Calculated properties

HSE06 predicts that monoclinic LaAc₃O₄Te₂ [C2/m, no. 12] has an enthalpy of formation of -3.15 eV/atom.
r2SCAN+rVV10 predicts that orthorhombic NbSbS₄ [Cmm2, no. 35] has an enthalpy of formation of -0.55 eV/atom.
r²SCAN gives trigonal BaSr₂O₃ [P3̄m1, no. 164] an enthalpy of formation of -2.88 eV/atom.
r²SCAN gives tetragonal Ta₇C₆ [I4/mmm, no. 139] an enthalpy of formation of -0.64 eV/atom.
PBEsol predicts that trigonal Cs₃Sc₈Th₃Se₁₆ [P3m1, no. 156] has an enthalpy of formation of -1.66 eV/atom.
r²SCAN gives cubic Zr₃Ni₃Sb₄ [I4̄3d, no. 220] an enthalpy of formation of -0.72 eV/atom.
Experimentally, K2TiO3 (Cmcm) has a formation enthalpy of -1610 kJ/mol. r²SCAN gives K2TiO3 [Cc] an enthalpy of formation of -2.62 eV/atom.
r²SCAN gives tetragonal AgZnAuSiTe₄ [I4̄, no. 82] an enthalpy of formation of -0.19 eV/atom.